Computed values

At the r2SCAN+rVV10 level, KHgI3 in Pna21 shows a ρ of 5.08 g cm⁻³, an energy above the convex hull of competing phases of 1 meV/atom and an atomisation energy per atom of 2.08 eV/atom.